Simulation summary

We ran r2SCAN on MgZnSeS [R3m] and found that its mean Bader charge (Mg) is 1.67 e, its mean Bader charge (Zn) is 0.87 e, its mean Bader charge (Se) is -1.04 e and its mean Bader charge (S) is -1.49 e.

We ran r2SCAN on Si₆Ti₂W [C222, no. 21] (remark: metallic, and in good metals electrons carry most of the heat) and found that its electronic thermal conductivity by Wiedemann Franz at 300 K is 45 W/(m K), its bulk over shear modulus is 1.18, its longitudinal sound speed is 7.92 km/s, its transverse sound speed is 5.00 km/s, its mean sound speed is 5.50 km/s, its Debye temperature is 685 K and its minimum lattice thermal conductivity is 1.7 W/(m K).

When Au₃PdSr₃ [C2/m, no. 12] is calculated with r2SCAN, the volume is 27.5 Å³ per atom.

We ran HSE06 on AgBr₄GaHg [I4̄, no. 82] and found that its calculated band gap is 2.36 eV.

We ran r2SCAN on BiInPt₅ [P4/mmm, no. 123] and found that its mean Bader basin volume (Pt) is 18.9 Å³, its mean Bader basin volume (In) is 12.6 Å³ and its mean Bader basin volume (Bi) is 20.1 Å³.

We ran r²SCAN with spin–orbit coupling on Bi2PdO4 [P4/ncc] and found that its valence spin splitting is 0.00 meV, its valence spin splitting coefficient α is 0.00 eV Å, its conduction spin splitting is 0.00 meV and its conduction spin splitting coefficient α is 0.00 eV Å.

We ran r²SCAN+rVV10 on CuAu2InTe4 [I-42m] and found that its electrons per atom (filled shells, In 5p) is 1.8, its electrons per atom (filled shells, Te 5s) is 1.8, its band centre from the Fermi level (filled shells, Te 5s) is -11.58 eV, its electrons per atom (filled shells, Te 5p) is 4.4 and its band centre from the Fermi level (filled shells, Te 5p) is -3.09 eV.

When CrGaO₆Rh [P4₂nm, no. 102] is calculated with r2SCAN, the energy of formation is -1.56 eV per atom.

When GeLiTe₂ [P1̄, no. 2] is calculated with r²SCAN+rVV10, the gap slope with pressure is -90.3 meV/GPa, the calculated gap slope with log volume is 1.94 eV, the calculated least direct gap slope with log volume is -0.32 eV and the hydrostatic bulk modulus is 21.5 GPa.

We ran r2SCAN on Co₂₈Ni [I4̄3m, no. 217] and found that its log moment slope with log volume is 0.41 and its hydrostatic bulk modulus is 222 GPa.

We ran r2SCAN on BaCaPd2In4 [Amm2] and found that its volume is 24.7 Å³ per atom.

We ran r2SCAN on NiPdY₂ [P2₁/m, no. 11] and found that its resistivity times mean free path along worst axis is 24.0 ×10⁻¹⁶ Ω m².

When IrNi₂PtRh₄ [P4/mmm, no. 123] is calculated with r2SCAN, the sizes of spin moments (with spin-orbit coupling, Ni) is 0.90 μB, the sizes of spin moments (with spin-orbit coupling, Rh) is 0.35 μB, the sizes of spin moments (with spin-orbit coupling, Ir) is 0.29 μB, the sizes of spin moments (with spin-orbit coupling, Pt) is 0.20 μB and the net spin moment (with spin-orbit coupling) is 3.52 μB per formula unit.

When Mg5Ag6In [Immm] is calculated with r2SCAN, the elastic constant (C11) is 133 GPa, the elastic constant (C12) is 64.6 GPa, the elastic constant (C13) is 22.9 GPa, the elastic constant (C22) is 88.2 GPa, the elastic constant (C23) is 67.5 GPa and the elastic constant (C33) is 131 GPa.

When LaMn₁₀Si₂ [C2, no. 5] is calculated with r2SCAN, the resistivity times mean free path along worst axis is 45.0 ×10⁻¹⁶ Ω m².

We ran r2SCAN on CaLa₃Ru [Pmmm, no. 47] and found that its interband ε2 (0.5 eV) is 64, its interband ε2 (0.75 eV) is 41, its interband ε2 (1 eV) is 31, its interband ε2 (1.25 eV) is 30, its interband ε2 (1.5 eV) is 22 and its interband ε2 (2 eV) is 16.